We ran DFT-r2SCAN on one impact of a neutral 50 eV Ar atom on clean Si(100) (p(2×2), buckled dimers) (incident at 30° from the normal, on a line that passes 0.40 Å from Si 0.7 Å below the top and 1.33 Å from Si 1.4 Å below the top, slab at 0 K, at the moment of the greatest force on the projectile) (remark: not checked against measurements; one trajectory, not a mean) and found that its potential energy change ΔE$_{pot}$ from the resting slab and far-off projectile is 20.62 eV.